{"compound": "Bi2Te", "space_group": "P-3m1", "system": "wavelength: 250, thickness: 10", "method": "PBEsol", "reflectivity R(λ = 250 nm) [%]": 42, "plasmonic FOM (−Re ε/Im ε) at 250 nm": 0.69, "color coordinate L*": 92, "a* (redness/greenness)": 0.00, "b*": 0.00, "chroma √(a*² + b*²)": 0.00}